crystal, space group, case, functional, remark, result, measured
(11-20) SnGeSi4 surface, P3m1, H-capped slab of thickness 8.1 Å, SCAN, -, computed minimum vertical band gap 1.422 eV, -
Al2AsSb, P3m1, "phosphorus replacing arsenic, substituted fraction x = 1/9", PBE, -, a 4.207 Å; unit-cell parameter c 6.928 Å; mean distance between the dopant and its 4 nearest neighbours 2.459 Å; relative change in mean atomic volume -0.652 %, -
(100) MnP-type PtSi surface, -, 5.7 Å slab, PBE, -, work function φ 5.11 eV, PtSi (Pnma): work function = 4.97 eV
WMoSSe3, Cm, "sheet, 2 layers", LDA, doubtful, electron affinity (EA) 4.45 eV, -
PbCdSnSe3, Cm, -, LDA (VWN), -, computed bandgap 0.00 eV, -
CuBa2HgO4, P4/mmm, "neutral vacancy on the oxygen sublattice (5-fold site), vs. pure elements, 32 atoms/cell", r²SCAN, -, formation energy E_f 2.30 eV, -
(001) cotunnite HfO2 surface, -, 9.8 Å slab, r²SCAN, -, ionization potential (IP) 7.89 eV, -
SrMg2, P63/mmc, "neutral Mg vacancy (site 1 of 2), 36-atom cell, Mg-rich", r²SCAN, -, formation energy E_f 1.02 eV, -
AlGa3Te2SeS, -, sheet, HSE06, -, computed bandgap 1.57 eV, -
SnZn2GeO6, R3, -, PBE+D3, -, computed largest spacing between adjacent energy levels near the Fermi level 1.069 eV; computed HOMO-LUMO energy gap ΔEHL 1.069 eV, -
Ga7As4Sb3, R3, -, PET-OMAD-S (machine-learned potential), -, "elastic stiffness coefficient c44 29.95 GPa; Poisson's ratio (Voigt–Reuss–Hill average) 0.245; theoretical Vickers hardness (Hv, empirical model) 5.149 GPa; speed of sound (longitudinal, polycrystalline) 4.298 km/s; shear sound speed (polycrystalline) 2.498 km/s; Debye temperature (elastic) 282.1 K", -
Pb3SSe2, Immm, "neutral selenium antisite on the lead site (site 2 of 2), vs. pure elements, 30 atoms/cell", r²SCAN, doubtful: it includes the strain energy of another functional's geometry, formation energy E_f 2.58 eV, -
Li4GeO4, Cmcm, "neutral vacancy on the oxygen sublattice (site 2 of 2), 36-atom host supercell", PBEsol, -, average nearest-neighbor outward relaxation at the defect site 0.074 Å; largest displacement magnitude among host-lattice atoms 0.240 Å, -
GeSi3O8, P2/m, "neutral vacancy on the oxygen sublattice (site 3 of 4), vs. pure elements, 48 atoms/cell", SevenNet-l3i5 (machine-learned potential), -, formation energy E_f 5.89 eV, -
CrZrHfN3, P3m1, "neutral vacancy on the chromium sublattice, 24-atom host supercell", LDA, -, DOS within ~0.4 eV of EF 0.295 states/eV per atom; degree of spin polarisation around EF -17.84 %; net μ_spin per cell 4.876 Bohr magnetons; largest local magnetic moment (spin contribution) 1.726 Bohr magnetons, -
beta-Sn, I41/amd, "(001) surface, 12.1 Å film", PBE, -, work function φ 4.05 eV, "Sn (β (white tin), I41/amd): work function = 4.3 eV (photoelectric)"